Simulation summary

r²SCAN+rVV10 predicts that the reaction Si-H* + SiH3Me → Si-SiH2Me* + H2 (SiH3Me = methylsilane) on Si(100)-(2×1), with one H on each dimer atom (1.18 nm² cell) has a length of the new Si-Si bond in the product of 2.35 Å.
B2GP-PLYP-D3(BJ)//ωB97X-D3(BJ) predicts that gaseous SiF3(NMe2) (name: (dimethylamino)trifluorosilane) (remark: not checked against measurements) has an IE_v of 9.57 eV and an adiabatic ionisation potential (AIP) of 8.94 eV.
optB88-vdW//rev-vdW-DF2 gives *CNH$_2$ → *CNH + *H on the N/Ti-terminated TiN(100) facet (remark: not checked against measurements) a reaction energy with each species adsorbed separately of 0.18 eV.
HSE06 ΔSCF gives an O atom (bonded to 1 H at 0.96 Å and 1 Si at 1.60 Å with an angle of 120°; 3.9 Å from the defect's centre; 3.4 Å into the amorphous SiO2 from the interface at the Si face (0001) of 4H-SiC) at interstitial H (charge -1; 4.7 Å into the amorphous SiO2 from the interface at the C face (000-1) of 4H-SiC) in a stack of SiO2 on the polar faces of 4H-SiC (remark: atoms' shifts narrowly missed their lab check; one small model of the interface) a XPS binding-energy shift of O 1s from the same atom's defect-free value of -0.59 eV.
LAK on r²SCAN geometries predicts that a Zn atom (neighbours O at 1.93, 1.94 and 2.00 Å; nearest metal Zn at 2.88 Å; 1.99 Å from the defect) at an O vacancy holding one H (charge 0; as H on metal; the missing O was bonded to 1 Ga and 3 Zn; nearest metals Ga at 1.7 Å, Zn at 2.0 Å, Zn at 2.0 Å, Zn at 2.2 Å and Zn at 3.1 Å) in amorphous oxide of Ga and Zn in the atomic ratio 1:5 (remark: not checked against measurements; a learned potential made the glass; the isotropic part lacks core polarization; this form is never the stable one in HSE06) has an isotropic ⁶⁷Zn hyperfine coupling constant of 90.0 MHz, a principal ⁶⁷Zn HFCC (smallest in magnitude) of 80.0 MHz, an intermediate-magnitude ⁶⁷Zn A-tensor principal component of 84.0 MHz and a largest-magnitude principal value of the ⁶⁷Zn hyperfine tensor of 108 MHz.
CCSD(T)//ωB97X-D3(BJ) gives dissociative electron capture by gaseous WSCl$_3$ to give WSCl$_2$⁻ and atomic chlorine (remark: not checked against measurements; some of this molecule's thresholds have a large triples correction; a ground state's spin is unsure) a 0 K thermochemical limit for the reaction of 1.66 eV.
PBE0-D3(BJ)//ωB97X-D3(BJ) predicts that the gas-phase dissociative electron attachment e⁻ + Si(GeH3)(OMe)3 → Si(GeH3)(OMe)2⁻ + OCH3 (remark: not checked against measurements) has a 0 K thermochemical limit for the reaction of 3.19 eV.
harmonic transition-state theory on optB88-vdW//rev-vdW-DF2 gives the reaction MoO$_2$Cl$_2$* + H* → MoO$_2$Cl* + HCl* on the Mo(321) surface (remark: the same calculation in rev-vdW-DF2 missed its lab check on barriers; probably too high; only an estimate, as no saddle converged) a base-10 logarithm of the per-site forward rate constant in s⁻¹ at 200 °C and unit coverages of -12.9, a base-10 logarithm of the per-site forward rate constant in s⁻¹ at 300 °C and unit coverages of -8.0, a base-10 logarithm of the per-site forward rate constant in s⁻¹ at 400 °C and unit coverages of -4.5 and a log10 of the reverse reaction rate per site in s⁻¹ at unit coverages and 300 °C of 9.6.
CCSD(T) with measured sublimation enthalpies and rev-vdW-DF2's formation energy of the solid predicts that the reaction Ru(chd)(CO)3(g) + SiH3CH3(g) → RuSi(s) + chd(g) + 1/6 C6H6(g) + 3 CO(g) + 5/2 H2(g) (chd: 1,3-cyclohexadiene) has a ΔH$_{rxn}$(298 K) of 1.06 eV.
r2SCAN gives wurtzite-type AlN with magnesium substituted on 16.7% and silicon on 16.7% of the cation sites ((0001) film, 0% biaxial strain, one Al$_{32}$Mg$_8$Si$_8$N$_{48}$ SQS) (remark: not checked against measurements) a low-frequency dielectric constant for E ⊥ c, clamped cell of 8.11 and an ε$_{zz}$ (static, z ∥ c) at constant strain of 9.41.
HSE06 ΔSCF on r²SCAN geometries predicts that an O atom (of a hydroxyl; neighbours Zn at 2.01 Å (which has 4 O), Ga at 2.15 Å (5 O), In at 2.30 Å (5 O); H at 0.993 Å; 0.99 Å from the defect) at interstitial H (charge +1; as a hydroxyl; nearest metals Zn at 2.5 Å, Ga at 2.6 Å, Zn at 2.6 Å, In at 2.6 Å and In at 2.8 Å) in amorphous InGaZnO4 of low density (4.75 g/cm³) (remark: a learned potential made the glass; without the cell's charged background, about 0.2 eV higher per unit of positive charge) has an O 1s XPS binding energy shift vs. the mean over O atoms in the defect-free film of 1.97 eV.
r²SCAN+rVV10 gives the reaction Hf(OtBu)4 → C16H35HfO4* + H* (by C-H scission; Hf(OtBu)4 = tetrakis(tert-butoxo)hafnium) at a full inhibitor layer of acetylacetone (enol) (bound by Hacac → C5H7O2* + ½ H2; 2.7 per nm²) on bare Cu(111) (1.48 nm² cell) (remark: the inhibitors move aside, over an unknown barrier) a net Bader charge of the reacting C atom at the TS of -0.18 e and a net Bader charge of the reacting H atom at the TS of -0.11 e.
r2SCAN predicts that polar orthorhombic (Pca21) HfO2 with Pb on 9.38% of the cation sites and compensating vacancies on 4.69% of the O sites (stress-free, one quasi-random Hf29Pb3O61 cell, uniform polarization reversal with oxygen crossing the cation planes, through Pbcm) (remark: not checked against measurements) has a barrier height for polarization switching of 140.1 meV per formula unit, a total energy change on polarization reversal with the dopant configuration frozen of 1.2 meV per formula unit and a ferroelectric polarization P$_s$ along c, half of the total reversal 2P_s of 64.9 μC/cm2.
ωB97M-V//ωB97X-D3(BJ) gives the gas-phase dissociation SnHMe⁻ → SnH + CH3⁻ (remark: not checked against measurements) an E$_{diss}$ at 0 K of 3.16 eV.
r²SCAN+rVV10 predicts that I/NiSi(010) (coverage 7.1 atoms nm⁻², clean starting surface, Pnma cell with b shortest) (1.13 nm² surface cell) (remark: a rebuilt layer, which a real surface needn't reach; the starting surface has a lower form) has an avg. Bader partial charge, added I on 1 Si of -0.51 e and a mean I-Si bond distance for added I coordinated to 1 Si of 2.461 Å.
scalar-relativistic Hartree-Fock gives an isolated pair of neutral P and Tc atoms (lowest electronic state found, relative to the separate atoms) (remark: not checked against measurements) a potential energy of interaction with the atoms 1.1 Å apart of 70.18 eV, a potential energy of interaction with the atoms 1.2 Å apart of 45.31 eV, a potential energy of interaction with the atoms 1.3 Å apart of 28.98 eV, a potential energy of interaction with the atoms 1.4 Å apart of 18.50 eV, a potential energy of interaction with the atoms 1.5 Å apart of 11.67 eV and a potential energy of interaction with the atoms 1.6 Å apart of 7.286 eV.
r2SCAN predicts that N on O's site in amorphous Ga-Zn oxide (Ga:Zn = 2:1) (at an O site originally bonded to Ga at 1.84 Å, Ga at 1.88 Å, Zn at 1.96 Å) (remark: a learned potential made the glass; not checked against measurements, and a related check on crystals missed; the RPA puts such levels lower in energy; one site in one model) has a (+1/−1) defect level below the bottom of the conduction band of 1.40 eV.
transition-state theory on r²SCAN+rVV10 predicts that the reaction O-[C4H12NSi]* + AlMe3 → O-AlMe2* + [C4H12NSi]Me (AlMe3 = trimethylaluminium) at a full inhibitor layer of bis(dimethylamino)dimethylsilane (bound by SiMe2(NMe2)2 + H* → SiC4H12N* + C2H7N; 1.8 per nm²), less one molecule per cell, on a-Al$_2$O$_3$ (7.2 OH/nm²) (cell footprint 1.11 nm², gas pressure set to 10 Pa) (remark: not checked against measurements; from a constrained structure, not a true saddle; one patch of a glass that a learned potential made; other bonds change too; the slab has a lower form; with estimated vibrations) has a log10 A (s⁻¹), reaction from the adsorbed state, 250 °C of 13.1 and a log10 of the forward rate constant from the adsorbed state (s⁻¹) at 250 °C of 0.1.
HSE06 on r²SCAN geometries (VASP) predicts that Al on B's site at the coherent twin boundary on (111) in BP (space group F-43m) (a rotation twin, charge 0, relative to its site in the bulk) (remark: not checked against measurements) has an E$_{site}$ (hexagonal stacking, 1.0 Å from the fault midplane toward the anion face) of -0.091 eV and an E$_{site}$ at d = 1.6 Å from the fault center (cation-face side, cubic layer) of -0.099 eV.
ωB97M-V//ωB97X-D3(BJ) predicts that dissociative ionization of gas-phase NbOF by electron impact to give NbO⁺ + F + 2e⁻ (remark: not checked against measurements) has a 0 K thermochemical limit for the reaction of 12.83 eV.
r²SCAN+rVV10//rev-vdW-DF2 gives *CoH(PF$_2$)(PF$_3$)$_2$ → *Co(PF$_2$)(PF$_3$)$_2$ + *H on the Al/Co-terminated CoAl(110) facet (remark: this method puts whole depositions too far uphill; the program warned about an electronic state; the slab's lower magnetic state isn't used) a reaction energy with each species adsorbed separately of -0.17 eV.
r²SCAN+rVV10 gives CO$_2$ on unpassivated CoSi$_2$(111), Si-Co-Si trilayer-terminated (associative (non-dissociative) adsorption at 0.91 nm⁻²) a sum of the net atomic Bader charges over the adsorbate of -1.46 e and a change in surface work function due to the adsorbate of 0.08 eV.
HSE06 at r²SCAN's lattice predicts that a H$_{\mathrm{i}}$-C$_{\mathrm{O}}$ pair in ordered Hf$_{0.5}$Zr$_{0.5}$O$_2$ (space group Pc) (polar orthorhombic phase, Hf and Zr in alternate (001) planes, charge +3, at a 3-fold site of O, C1 symmetry, local vibrational mode: the 3rd highest of 5, a bend or wag of H across its bond to C) (remark: the structure may be metastable in r2SCAN) has a harmonic wavenumber of 1203 1/cm.
rev-vdW-DF2//r²SCAN+rVV10 predicts that the removal of one surface atom as AlF3(g) on initially bare AlN(10-10), after adsorbing 6.5 F per nm² (0.93 nm² cell) (remark: not checked against measurements; a rebuilt layer, which a real surface needn't reach; an upper bound) has an E$_{removal}$ (easiest site found, any ligands from the surface) of 6.94 eV.